tetragonal Sc$_2$Rh$_2$H [#123] / r²SCAN / net magnetic moment μ 0.00 μB/atom
RbCd(NO2)3 [R3] / at 0 K, r²SCAN / maximum clamped Pockels coefficient r^S 3.46 pm/V / max. n³r^S 15.9 pm/V / constant-strain n³r normalised by the permittivity along the field for the most favourable direction 2.73 pm/V
LiHCl2 [Fdd2] / r²SCAN / average volume per atom 19.9 A^3/atom
rhombohedral CaCN$_2$ (calcium cyanamide) [#166] / GGA-PBEsol / computed min. direct gap 4.28 eV
rhombohedral Sr$_3$Ag$_2$Te$_2$ [#166] / GGA-PBE / density 5.18 g/cm^3 / energy above the lowest-energy combination of other phases 47 meV atom⁻¹ / E$_{coh}$ 3.19 eV/atom / density of states at the Fermi level 0.26 per eV per atom
tetragonal KNa$_2$BN$_2$ [#139] / rev-vdW-DF2 / computed min. direct gap 2.29 eV
half-Heusler MgNiSb / r²SCAN / ρ$_{ph}$(300 K) along the best-conducting direction (r2SCAN) 8.63 uOhm cm / maximum-to-minimum directional resistivity ratio from the r²SCAN functional 1 / phonon-limited resistivity at 77 K from the Ziman formula (r2SCAN) 1.24 uOhm cm / temperature coefficient of resistivity (TCR) due to electron-phonon scattering at room temperature, calculated with r2SCAN 0.366 % per K / Drude relaxation time at room temperature (r2SCAN) 16.3 fs / plasma energy ħω_p (r2SCAN) 5.89 eV
tetragonal AgAl$_2$AsSe$_2$ [#119], temperature: 300, carriers: holes, doping: 19 / strained cells' stresses (r²SCAN+rVV10) / longitudinal modulus M passed to AMSET 96 GPa